Calculated properties

* Na2 S3 Sn2 in Cm: r2SCAN modulus of rigidity 14 GPa, tensile modulus 35 GPa
* (010) ordered Sn0.25Ge0.25Si0.5 surface in I2_12_12_1: r2SCAN ionization potential 5.02 eV
* Ba7PbBe4Ti7O26 in Cm: LDA formation energy from the elements -3.29 eV/atom
* Fe6 La1 Ni2 Sb24 Tl1 in R-3, temperature: 300: r2SCAN lattice thermal conductivity along the c axis at 300 K (BTE, r2SCAN) 2.62 W/m-K
* ordered Li3Sn0.5Ge0.5 in P4/mmm, spin-orbit: if heavy: Eliashberg theory (on r2SCAN's linear response, with PBEsol's spin-orbit correction) ξ0 (clean limit, r2SCAN + any SOC correction) 892 nm, λ⟨ω²⟩ (r2SCAN, with any SOC correction) 315 meV²
* Ni5Si3 in Amm2: r2SCAN spin polarization P of the electric current (P < 0 for minority spin) 0.00 %, smallest principal plasma frequency 3.82 eV, largest plasma energy ħω_p along any direction 4.64 eV, ρ0λ 13.1 10⁻¹⁶ Ω m², product of bulk resistivity and mean free path along the most favourable axis 11.2 10⁻¹⁶ Ω m², resistivity–mean free path product along the least favorable axis 18.6 10⁻¹⁶ Ω m²
* Al3 As4 Cu1 Si1 Te1 in P1, temperature: 300: HSE06 BTE-predicted c-direction phonon thermal conductivity κph at 300 K in HSE06 14.31 W/m-K
* BaSr5O6 in C2/m: HSE06 calculated energy gap 4.44 eV
* (100) Al1 Be2 Ir1 surface in Fm-3m: PBEsol γ_surf 1.37 J/m2
* (111) actinium oxide surface in C2/m: PBEsol γ_surf 0.78 J/m2
* (331) N4 W1 Zn3 surface in P-43m: r2SCAN (remark: may be polar) γ_surf 1.89 J/m2
* (201) Ag1 K1 Se2 surface in P4/mbm: r2SCAN+rVV10 γ_surf 0.36 J/m2
* half-Heusler NbIrSn: r2SCAN with the gap of HSE06, with independent particles film extinction coefficient at 365 nm 3.30, n (film, λ = 365 nm) 3.29
* Al1 Ni4 Ta2 in R-3m: Meep, on r2SCAN wire-grid extinction ratio (ER) at λ = 365 nm 36.4 dB, wire-grid transmission for the passed polarisation at 365 nm 64 %
* A-type scandia: r2SCAN, of the electrons alone, at long wavelengths birefringence magnitude 0.113, n 2.172 [measured: Sc2O3 (Ia-3): refractive index 1.88 (at 550 nm)]
* lithium metavanadate in R3c: at 0 K, r2SCAN+rVV10 largest clamped electro-optic coefficient 19.49 pm/V, largest product of refractive index cubed and clamped Pockels coefficient 237.1 pm/V, clamped n³r/ε in the optimal direction (ε parallel to the applied field) 15.88 pm/V
* O6 Sr1 Ti2 Y1 in Pc: r2SCAN+U volume per atom 11.8 A^3/atom
* N3 Sc2 Ti1 in P-3m1: r2SCAN modulus of rigidity 186 GPa, tensile modulus 444 GPa
* GaSCl in P3m1: r2SCAN+rVV10 volume per atom 23.3 A^3/atom
* Co1 Cu1 Ni2 in R-3m: PBEsol electrical resistivity due to phonon scattering at 300 K along the least resistive direction 2.25 uOhm cm, mean spin polarization of the phonon-limited electrical conductivity 86 %, magnitude of the mean spin polarization P of the phonon-limited conductivity 86 %, highest spin polarisation of the phonon-limited conductivity along any direction 90 %
* pyrochlore lutetium titanate: r2SCAN volume per atom 11.4 A^3/atom
* Sr2PaP3 in C2/m: DD-RSH-CAM with spin-orbit coupling calculated excess of the smallest direct bandgap over the fundamental bandgap at the DD-RSH-CAM level 0.06 eV
* Ag1 S2 Sc1 in P3m1: r2SCAN+rVV10 modulus of rigidity 17 GPa, tensile modulus 49 GPa
* Al2 Fe1 Si2 in C2/m: r2SCAN mass per unit volume 3.96 g/cm3, energy relative to competing phases 128 meV/atom, energy of cohesion 4.30 eV/atom, total density of states (TDOS) at EF 0.27 per eV per atom